Simulation summary

According to optB88-vdW//rev-vdW-DF2, the step in which surface-bound Al(N(CH3)2)3 and RuF5 react to leave Al(N(CH3)2)3F and RuF4 bound to the (110) face of RuAl terminated by aluminum and ruthenium (remark: this method puts whole depositions too far uphill) has an energy of reaction with all species adsorbed separately of -1.49 eV.
At the CCSD(T) with measured sublimation enthalpies level, the reaction Rh(CH2CHCH2)3(g) + 17/2 O3(g) → Rh(s) + 9 CO2(g) + 15/2 H2O(g) shows a reaction enthalpy at 298 K of -71.08 eV.
According to harmonic transition-state theory on RPBE//rev-vdW-DF2, the reaction Mo((CH3)3CN)2(N(CH3)2)2* → Mo((CH3)3CN)2(N(CH3)2)* + N(CH3)2* on Mo(321) precovered with 5.4 Si per nm² (1.67 nm² cell) (remark: may be too fast, as any rise to the separated fragments isn't counted; the reactant is unbound in this method, so this means little) has a base-10 logarithm of the forward reaction rate constant in s⁻¹ at 200 °C of 13.0, a base-10 logarithm of the forward reaction rate constant in s⁻¹ at 300 °C of 13.1 and a base-10 logarithm of the forward reaction rate constant in s⁻¹ at 400 °C of 13.1.
According to r²SCAN on r²SCAN+rVV10 geometries, a C atom (in C16H41HfN4; bonded to 2 H, N and C; C-N 1.47 Å, C-C 1.53 Å) of reacted Hf(NEt2)4 (turned into C16H41HfN4 (with H from the slab, on O)) on amorphous Al2O3 with 7.2 OH per nm² (coverage 0.45 per nm²) (remark: one small patch, and a learned potential made the glass; the surface is metastable, as it has a lower form; other products may be lower) has a C Bader charge (ground state) of 0.36 e, a Bader charge on core-ionised C, counting the hole's positive charge of -0.74 e and a number of electrons gained by the adsorbate on core-hole formation from Bader analysis, which overestimates the charge transfer of 0.08.
According to r²SCAN ΔSCF, a metal with a share of the trapped electrons at an O vacancy holding one H (charge -1; with two electrons trapped on metals) in amorphous indium gallium oxide with an atomic In:Ga ratio of 2:1 (remark: not checked against measurements; a learned potential made the glass; without the cell's charged background, about 0.2 eV higher per unit of positive charge; most sites may ionize in a larger cell; some sites aren't minima in HSE06; some sites include a lasting rearrangement of the glass; most sites are probably less stable than at charge +1) has an average Ga 2p binding energy shift for 16 sites occupied by Ga, with respect to the Ga average in the defect-free film of -0.56 eV, a minimum Ga 2p core-level shift (CLS) across 16 Ga sites, referenced to the mean Ga binding energy in the defect-free film of -0.91 eV, a maximum ΔE_B(Ga 2p) over 16 Ga-occupied sites, referenced to the mean for Ga in the defect-free film of -0.30 eV, a site-averaged Ga 2p CLS in 3-fold oxygen coordination (11 sites, site BE minus mean Ga BE in the defect-free film) of -0.54 eV, a site-averaged Ga 2p CLS in 4-fold oxygen coordination (4 sites, site BE minus mean Ga BE in the defect-free film) of -0.59 eV and an average In 3d binding energy shift for 26 sites occupied by In, with respect to the In average in the defect-free film of -0.41 eV.
According to HSE06, Al on Si's site next to F on C's site in 4H-SiC in P63mc (4H polytype, charge +1, spin 1/2, on the hexagonal site of Si and the quasi-cubic site of C, about Cs symmetry, nucleus: Al with 3 C at 1.93 to 1.95 Å and 1 F at 1.95 Å, part of the defect, 3.43 Å from the atom with the most spin) (remark: this charge is never the stable one; the isotropic part lacks core polarization) has a smallest-magnitude principal value of the ²⁷Al hyperfine tensor of 3.38 MHz, a ²⁷Al principal hyperfine constant A_ii (middle in magnitude) of 3.68 MHz and a largest-magnitude principal value of the ²⁷Al hyperfine tensor of 12.9 MHz.
At the DD-PBE0 on HSE06 geometries level, substitutional N on the As site next to a H interstitial (N_As–H_i) in GaAs (gallium arsenide) (charge 0, spin 1/2, about C3v symmetry, nucleus: As with 4 Ga at 2.45 Å, 6.08 Å from the atom with the most spin, mean of 3 alike) shows a C_Q(⁷⁵As) of -3.18 MHz and a spin density integrated over the atom's Voronoi cell of 0.020 electrons.
At the DD-PBE0 on r²SCAN geometries level, Rh_i in amorphous Al3O3N (charge +1, mean over cells) (remark: not checked against measurements; a learned potential made the glass) shows a migration energy barrier to a distance of 10 Å, referenced to the lowest site of 2.63 eV.
According to HSE06-D3(BJ)//r²SCAN+rVV10, the reaction O-Sn(NMe2)3* + H2O → O-Sn(NMe2)2(OH)* + HNMe2 (co-reactant's ligand exchange; following O-H* + Sn(NMe2)4 → O-Sn(NMe2)3* + HNMe2; the grafted Sn is bonded to one O and one OH of the surface) on hydroxylated wurtzite ZnO(0001) (5.6 bridging OH nm⁻²) (1.08 nm² cell) (remark: not checked against measurements; the polar slab has an unscreened field) has an adsorption energy before reaction, E(adsorbed) − E(separated) of -1.28 eV, an energy change on going from the separated reactants to the separated products of -0.11 eV, a reaction energy at the most stable site found, from separated reactants to separated products of -0.81 eV, a ΔE_rxn from the separated reactants to the adsorbed products, prior to desorption of -1.07 eV and an energy cost of desorbing the gaseous product from the surface of 0.96 eV.
According to ωB97M-V//r²SCAN+rVV10 with a CCSD(T) cluster correction, the ligand transfer F* + In(CH3)3 → CH3* + InF(CH3)2, which hands CH3 to a top Si atom (originally bonded to 3 O and 1 F) on amorphous SiO2 film surface carrying 4.1 fluorine atoms per nm² (1.45 nm² cell) (remark: r2SCAN+rVV10 missed its lab check on barriers; one patch of a glass that a learned potential made; the surface is metastable, as it has a lower form) has an activation energy from the adsorbed state of 1.48 eV, a saddle-point energy relative to the separated reactants of 0.78 eV, an energy barrier of the back reaction from the adsorbed products of 1.27 eV and an effective barrier including desorption, defined as the largest rise from any state to a later state of 1.48 eV.
At the ωB97M-V/SMD//B3LYP-D4 level, aqueous-phase scission of the silicon–oxygen bond in Si(OH)2F-OSi(OH)3 (a molecular model for SiO2) by the F⁻ ion (4 further explicit waters, etchant at 1 mol/L, associative path) (remark: this method missed its lab check) shows a ΔE‡_elec(gas) contribution to ΔG‡ (25 °C) of 49.6 kJ mol⁻¹, a continuum solvation correction ΔΔG_solv to the free-energy barrier at 25 °C of 17.3 kJ mol⁻¹, a ZPE correction to the activation free energy at 25 °C of -5.9 kJ mol⁻¹, a thermal enthalpy contribution to the Gibbs free energy of activation at 25 °C of -1.4 kJ mol⁻¹ and a −TΔS‡ at 25 °C of 2.4 kJ mol⁻¹.
According to HSE06, an extra hydrogen atom in an interstitial position near the boundary between Al2O3 (amorphous) and In2O3(001) (bixbyite) (2.6 Å into the bixbyite In2O3 from interface 2, bonded to 1 O at charge +1, bonded to 1 Al + 1 In at charge -1, Fermi level at the VBM of bixbyite In2O3, against H2 molecules) (remark: one site in one model; not converged with the cell's size; its depth differs with its charge; not checked against measurements) has a defect formation energy E_f for q = -1 of 4.09 eV.